Task: estimate the DFT-PBE result for a sheet of CuAlPBr (remark: doubtful).
Answer: density of states within about 0.2 eV of the Fermi energy 0.511 states/eV per atom

Task: estimate the DFT-PBEsol result for Pt<sub>3</sub>Zn<sub>3</sub>Sn<sub>2</sub> (Pmm2) (+2% uniaxial strain along [100], other dimensions held).
Answer: density of states within about 0.2 eV of the Fermi energy 0.294 states/eV per atom, ΔE vs. the undeformed cell 2.604 meV per atom and stress along the uniaxial loading direction (positive for tension) 2.665 GPa

Experiment gives MoB2 (phase not stated) a Young's modulus of 569 GPa.
Q: What does BLYP give for alpha-MoB2 (P6/mmm)?
A: The density of states within about 0.2 eV of the Fermi energy is 0.554 states/eV per atom, the average electron speed at the Fermi level is 5.845 10⁵ m/s, the G<sub>H</sub> is 148.8 GPa, the Young's modulus (Voigt–Reuss–Hill average) is 377.4 GPa, the elastic tensor component C<sub>11</sub> is 562.6 GPa and the elastic tensor component C<sub>12</sub> is 118.9 GPa.

Task: estimate the DFT-PBE result for ZrCd<sub>3</sub> (Pm-3m).
Answer: density of states within about 0.2 eV of the Fermi energy 0.824 states/eV per atom, average electron speed at the Fermi level 3.896 10⁵ m/s, G<sub>H</sub> 31.66 GPa, Young's modulus (Voigt–Reuss–Hill average) 83.54 GPa, elastic tensor component C<sub>11</sub> 97.64 GPa and elastic tensor component C<sub>12</sub> 66.80 GPa

Q: What does vdW-DF-C09 give for ScAgGe (P-62m)?
A: The density of states within about 0.2 eV of the Fermi energy is 0.184 states/eV per atom.

Task: estimate the DFT-PBE result for HfTaTi<sub>2</sub>Si<sub>4</sub> (Pmm2).
Answer: density of states within about 0.2 eV of the Fermi energy 0.574 states/eV per atom

Task: estimate the DFT-PBE result for Ti<sub>2</sub>NiZn (P4/mmm) (on the lattice of Ti2PtZn).
Answer: density of states within about 0.2 eV of the Fermi energy 1.331 states/eV per atom and average electron speed at the Fermi level 2.059 10⁵ m/s

Task: estimate the DFT-r2SCAN result for perovskite-type GdRh<sub>3</sub>B (-1.2% uniaxial strain along [001]).
Answer: density of states within about 0.2 eV of the Fermi energy 0.481 states/eV per atom, DOS spin polarization near E<sub>F</sub> 13.86 % and max. atomic spin moment m<sub>s</sub> 6.832 Bohr magnetons

Task: estimate the DFT-PBEsol result for LiCo2Sn (Fm-3m) (on the lattice of LiPd2Sn) (remark: doubtful: the average over energy may be far from the value at the Fermi level itself, and can even change the other way).
Answer: density of states within about 0.2 eV of the Fermi energy 1.209 states/eV per atom

Task: estimate the DFT-PBE result for Ni<sub>2</sub>In<sub>3</sub> (P-3m1) (+1% biaxial strain in the (0001) plane).
Answer: density of states within about 0.2 eV of the Fermi energy 0.370 states/eV per atom and average in-plane normal stress (+ tensile, − compressive) 1.720 GPa

Q: What does DFT (LDA) give for Fe<sub>2</sub>Co<sub>4</sub>InAl (R-3m) (remark: doubtful)?
A: The density of states within about 0.2 eV of the Fermi energy is 0.396 states/eV per atom and the DOS spin polarization near E<sub>F</sub> is 18.33 %.

Task: estimate the DFT-PBEsol result for CaCu5-type LaNi<sub>5</sub> (at 8 GPa).
Answer: density of states within about 0.2 eV of the Fermi energy 1.038 states/eV per atom, DOS spin polarization near E<sub>F</sub> -13.42 % and max. atomic spin moment m<sub>s</sub> 0.296 Bohr magnetons

Q: What does DFT (LDA) give for In<sub>2</sub>NAs (R3m) (-1% uniaxial strain along [0001])?
A: The density of states within about 0.2 eV of the Fermi energy is 0.140 states/eV per atom.

Q: What does LAK give for HfTaSe<sub>4</sub> (P2/m) (+2.4% biaxial strain in the (100) plane)?
A: The density of states within about 0.2 eV of the Fermi energy is 0.360 states/eV per atom.

Q: What does DFT (LDA) give for NbTaC<sub>2</sub> (P4/mmm)?
A: The density of states within about 0.2 eV of the Fermi energy is 0.330 states/eV per atom and the average electron speed at the Fermi level is 8.590 10⁵ m/s.

Task: estimate the DFT-PBEsol result for WCoPtNi (Pmmm).
Answer: density of states within about 0.2 eV of the Fermi energy 1.320 states/eV per atom

Q: What does DFT-PBEsol give for AuMg (P63/mmc)?
A: The density of states within about 0.2 eV of the Fermi energy is 0.296 states/eV per atom and the average electron speed at the Fermi level is 10.12 10⁵ m/s.

Q: What does DFT-PBE give for Ti<sub>2</sub>PN (P4/mmm) (at 3 GPa)?
A: The density of states within about 0.2 eV of the Fermi energy is 0.567 states/eV per atom and the average electron speed at the Fermi level is 5.216 10⁵ m/s.

Task: estimate the DFT-PBE result for HfCo<sub>2</sub>PdSi<sub>4</sub> (Pm) (-0.75% biaxial strain in the (010) plane).
Answer: density of states within about 0.2 eV of the Fermi energy 0.464 states/eV per atom, ΔE vs. the undeformed cell 1.236 meV per atom and average in-plane normal stress (+ tensile, − compressive) -1.710 GPa

Q: What does DFT-PBEsol give for cubic perovskite LaCoO<sub>3</sub> (at 3 GPa)?
A: The density of states within about 0.2 eV of the Fermi energy is 0.794 states/eV per atom, the DOS spin polarization near E<sub>F</sub> is -78.16 % and the max. atomic spin moment m<sub>s</sub> is 1.163 Bohr magnetons.

Task: estimate the RPBE result for ZrHfSiGe (Pm).
Answer: density of states within about 0.2 eV of the Fermi energy 0.221 states/eV per atom

Q: What does DFT-PBE give for TaZrGe2 (Cmmm) (at 5 GPa)?
A: The density of states within about 0.2 eV of the Fermi energy is 0.431 states/eV per atom and the average electron speed at the Fermi level is 5.373 10⁵ m/s.

Task: estimate the SCAN result for CrMoRu<sub>6</sub> (Pmm2).
Answer: density of states within about 0.2 eV of the Fermi energy 0.946 states/eV per atom

Task: estimate the DFT (LDA) result for HfTa3C4 (Pm-3m) (on the lattice of Ta3NbC4).
Answer: density of states within about 0.2 eV of the Fermi energy 0.281 states/eV per atom